{"compound": "a free-standing (001) film of 6 cation layers cut from β (C2/m) Ga2O3", "system": "indexed on a 12.2 × 3.0 × 5.8 Å cell, at +2% biaxial strain, bare", "method": "r2SCAN+rVV10", "remark": "not checked against measurements", "spacing between cation layers 1 and 2 (counted from the surface, mean of both faces) [Å]": 3.035, "spacing between cation layers 2 and 3 (counted from the surface, mean of both faces) [Å]": 2.917, "spacing between cation layers 3 and 4 (counted from the surface, mean of both faces) [Å]": 2.654}
{"compound": "OH-terminated amorphous Al2O3 (7.2 OH nm⁻²)", "system": "reaction [C4H12NSi]* + Mo(cht)(CO)3 → [C4H12NSi]Mo(cht)(CO)2* + CO (Mo(cht)(CO)3 = tricarbonyl(cycloheptatriene)molybdenum) at a full inhibitor layer of bis(dimethylamino)dimethylsilane (bound by SiMe2(NMe2)2 + H* → SiC4H12N* + C2H7N; 1.8 per nm²), less one molecule per cell,, 1.11 nm² supercell, gas pressure 10 Pa", "method": "transition-state theory on r2SCAN+rVV10", "remark": "not checked against measurements; from a constrained structure, not a true saddle; one patch of a glass that a learned potential made; the constraint may raise the top; the slab has a lower form; with estimated vibrations", "log10 of the net rate per site in s⁻¹, ignoring competing reactions (150 °C)": -11.2, "log10 of the net rate per site in s⁻¹, ignoring competing reactions (250 °C)": -9.5, "log10 of the net rate per site in s⁻¹, ignoring competing reactions (350 °C)": -8.3}
{"compound": "Rh", "space_group": "No. 225", "system": "He bound to a monovacancy, nearest neighbors of He: 12 Rh", "method": "r2SCAN", "remark": "not checked against measurements", "binding energy of interstitial He to the vacancy (positive if they attract, without zero-point energy) [eV]": 3.58, "binding energy of interstitial He to the vacancy (positive if they attract, with zero-point energy) [eV]": 3.59}
{"compound": "amorphous InGaZnO4 of low density (5.24 g/cm³)", "system": "Zn atom (bonded to 4 O; 3.59 Å from the defect) at an O vacancy (charge +2; the missing O was bonded to 1 In, 1 Ga and 1 Zn; nearest metals Zn at 2.2 Å, Ga at 3.0 Å, Zn at 3.4 Å, In at 3.4 Å and Zn at 3.4 Å)", "method": "HSE06 on r2SCAN geometries", "remark": "such values missed their lab check; a learned potential made the glass; the structure isn't a minimum in HSE06; includes a lasting rearrangement of the glass; the sign means little, as η is near 1", "quadrupole coupling C_Q of ⁶⁷Zn [MHz]": -15.7}
{"compound": "isolated Ir atom on free-standing monolayer octahedral (1T) PtSe2 with one Pt site vacant", "method": "RPBE on r2SCAN+rVV10 geometries", "remark": "the same calculation in r2SCAN+rVV10 missed its lab check; a much deeper state that heals the lattice may be missing; a lower state that displaces an atom of the sheet isn't counted", "binding energy (at its deepest site, against the free atom, positive if bound) [eV]": 6.41, "energy relative to an adatom on the pristine sheet (at its deepest site) [eV]": -3.26}
{"compound": "nitrogen vacancy near the Al2O3/GaN(0001) interface", "system": "0.9 Å into the GaN from interface 2, the N face, (000-1), of GaN against Al2O3, at a site bonded to 1 Al + 3 Ga, Fermi level at the VBM of GaN, against N2 molecules", "method": "HSE06", "remark": "one site in one model; not converged with the cell's size; not checked against measurements", "formation energy (charge +3) [eV]": -1.44}
{"compound": "second reaction intermediate (IM2) in the aqueous-phase In–Sb scission of the InSb model cluster In(OH)2(H2O)-SbH2 by H3PO4", "system": "3 further explicit waters, etchant at 1 mol/L, a path on which the metal first binds the new group; at this point: with the bond whole and a new group other than water on the metal", "method": "ωB97M-V/SMD//B3LYP-D4", "In-Sb Wiberg bond order (bond to the leaving group)": 0.53, "intrinsic atomic orbital charge on the central In [e]": 1.42, "intrinsic atomic orbital charge on the leaving Sb [e]": 0.56}
{"compound": "low-cristobalite SiO2(101) (single-silanol coverage: 4.9 nm⁻²)", "system": "band of the O-H stretch of hydrogen-bonded OH bonded to Si (the higher in wavenumber of 2 such; one mode per cell) at the reacting site after the step O-H* + Mo(NtBu)2(NMe2)2 → O-Mo(NtBu)2(NMe2)* + HNMe2, 1.6 nm² surface cell", "method": "rev-vdW-DF2", "remark": "the product may have lower forms", "mean length of the stretching bonds [Å]": 0.986}
{"compound": "aqueous conversion of [Cu(C2H8N2)2(H2O)2]²⁺ (octahedral, doublet, ligand bound by 4 amine N) to [Cu(C2H8N2)2(H2O)]²⁺ (square pyramidal, doublet, ligand bound by 4 amine N)", "system": "balanced by liquid water; ligand, in any protonation state: ethylenediamine", "method": "PBE0-D3(BJ)/SMD//B3LYP-D4 with no outer waters", "remark": "not checked against measurements", "standard Gibbs energy change at 25 °C [kJ/mol]": -5.4}
{"compound": "amorphous In-Ga-Zn oxide (In:Ga:Zn = 3:1:2)", "system": "Ga atom (neighbours O at 1.84, 1.84, 1.87 and 1.87 Å; nearest metal Zn at 2.86 Å; 3.72 Å from the defect) at interstitial H (charge +1; as a hydroxyl; nearest metals Zn at 2.3 Å, Zn at 2.3 Å, Zn at 2.5 Å, In at 2.6 Å and In at 2.7 Å)", "method": "HSE06 ΔSCF on r2SCAN geometries", "remark": "not checked against measurements; a learned potential made the glass; without the cell's charged background, about 0.2 eV higher per unit of positive charge", "core-level Ga 2p binding-energy shift (relative to its element's mean in the defect-free film) [eV]": -0.03}
{"compound": "GaN(0001) with three OH and one H2O per four outermost Ga atoms, one on each", "system": "surface O atom (bonded to H and Ga; accepting an H bond from O; 0.1 Å below the adsorbate-free surface's top heavy atom) beside the adsorbed product of the step O-H* + HfCl4 → O-HfCl3* + HCl, coverage 0.95 × 10¹⁴ cm⁻²", "method": "HSE06 ΔSCF on r2SCAN+rVV10 geometries", "remark": "its lab check passed, but had no case like this; the slab has an unscreened polarization field; the surface is metastable, as it has a lower form; the slab's own field lowers the top's lines by roughly 0.2 eV against the substrate's; the product may have lower forms", "core-level O 1s binding energy (from the vacuum level of the adsorbate-free surface, calibrated to one measured line) [eV]": 536.07}
{"compound": "2H-WSe2", "system": "W-site Sc (Sc_W)", "method": "DD-RSH-CAM", "remark": "less sure for a partly filled d or f shell; a charge may not be stable; this method missed its lab check", "transition level above valence band (-2/-3) [eV]": 1.46, "transition level below conduction band (-2/-3) [eV]": 0.05}
{"compound": "Cu_6 cluster on the clean RuAl(110) surface", "system": "adsorption only, no surface reaction", "method": "r2SCAN+rVV10", "remark": "this method missed its lab check; the program warned about an electronic state; the slab's magnetism may be an artefact", "energy of the heaped or upright form less the flat-lying form [eV]": 0.74}
{"compound": "one Cd atom on free-standing graphene with a four-atom hole (one C and its three neighbours)", "method": "rev-vdW-DF2 on r2SCAN+rVV10 geometries", "remark": "the same calculation in r2SCAN+rVV10 missed its lab check", "binding energy (at its deepest site, against the free atom, positive if bound) [eV]": 0.15, "energy relative to an adatom on the pristine sheet (at its deepest site) [eV]": -0.01}
{"compound": "single adsorbed niobium atom on a pseudomorphic niobium double layer supported on Ta(110)", "method": "RPBE", "remark": "the same calculation in r2SCAN+rVV10 missed its lab check on metal adatoms; functionals disagree on its spin; the added element's arrangement is assumed", "adsorption energy from the free atom (negative if bound) [eV]": -4.990}
{"compound": "surface reaction AlH2(N(CH3)3)(ads) → AlH2(ads) + N(CH3)3(ads) on Ir(111)", "method": "harmonic transition-state theory on r2SCAN+rVV10//rev-vdW-DF2", "remark": "the same calculation in rev-vdW-DF2 missed its lab check on barriers", "log10 of the forward rate constant in s⁻¹ (200 °C)": -4.0, "log10 of the forward rate constant in s⁻¹ (300 °C)": -0.9, "log10 of the forward rate constant in s⁻¹ (400 °C)": 1.3}
{"compound": "F interstitial in amorphous In-Ga-O (In:Ga = 1:5)", "system": "fluoride site in the -1 state, F–cation distances 1.95 Å (Ga) and 2.28 Å (In), E_F at the CB edge, ref. ½F2", "method": "HSE06 (relaxed in HSE06)", "remark": "a learned potential made the glass; not checked against measurements; one site in one model", "formation energy (charge -1) [eV]": -3.62}
{"compound": "Si2 Ti1", "space_group": "No. 70", "system": "interstitial F atom (F_i), P_F2 = 1 bar, solid solution only, compounds not considered", "method": "PBEsol on rescaled r2SCAN geometries", "remark": "not checked against measurements", "log10 of the solubility in F atoms per host atom (100 °C)": -5.8, "log10 of the solubility in F atoms per host atom (400 °C)": -5.0, "log10 of the solubility in F atoms per host atom (800 °C)": -4.5}
{"compound": "the gas-phase oxidative addition CoCp(CO) + CH4 → CoH(CH3)Cp(CO)", "method": "PBE0-D3(BJ)//ωB97X-D3(BJ)", "remark": "the same calculation in ωB97M-V missed its lab check on activation energies", "activation enthalpy at 298 K (from separated reactants, singlet path) [kJ/mol]": 86.6}
{"compound": "Pt3 Ta1", "space_group": "No. 59", "system": "structure optimized with r2SCAN, axes chosen so that b > c > a", "method": "r2SCAN", "mean Fermi velocity [×10⁵ m/s]": 4.63}
{"compound": "initially bare Si0.5Ge0.5(100), with buckled dimers (p(2×2)), after adsorbing 8.2 F per nm²", "system": "removal of one surface atom as GeF4(g), 1.23 nm² supercell", "method": "r2SCAN+rVV10", "remark": "not checked against measurements; a rebuilt layer, which a real surface needn't reach; an upper bound; one random arrangement of the alloy", "removal energy (at the easiest site found, with any ligands taken from the surface) [eV]": 6.18}
{"compound": "reaction MoH(Cp)* → Mo(Cp)* + H* on Mo(111)", "method": "r2SCAN+rVV10//rev-vdW-DF2", "remark": "the same calculation in rev-vdW-DF2 missed its lab check", "activation barrier from the adsorbed reactant [eV]": 0.15}
{"compound": "bare Ru(0001)", "system": "reaction NH3 → NH2* + H*, 1.01 nm² cell", "method": "optB88-vdW//r2SCAN+rVV10", "remark": "not checked against measurements", "reaction energy (from the separated reactants to the adsorbed products) [eV]": -1.25}
{"compound": "Al2 Cu1", "space_group": "No. 140", "system": "freestanding 0.75-nm-thick (101)-oriented thin film, 12-atomic-layer slab, both surfaces Al-terminated, unrelaxed spacing of 0.34 Å to the subsurface Cu layer, T = 300 K, transport along [010]", "method": "PBEsol on rescaled r2SCAN geometries", "remark": "not checked against measurements", "ballistic conductance per width [G₀/nm]": 6.67, "ballistic conductance per cross-sectional area [×10¹⁵ S/m²]": 0.688, "ratio to the bulk's ballistic conductance per area": 0.721, "ratio to the bulk's conductivity (at the same constant relaxation time)": 0.487}